Simulation summary

At the r2SCAN meta-GGA level, AgCdPS<sub>4</sub> (space group I-4, #82) shows a volume of 24.5 A^3/atom.